formula, case, method, remark, shortest adsorbate–surface Mg–Ir distance [Å]
MgCp2 adsorbed on bare Ir(111), molecularly adsorbed at 0.98 per nm², rev-vdW-DF2, "partly dissociated, with a bond stretched by over 18%", 2.72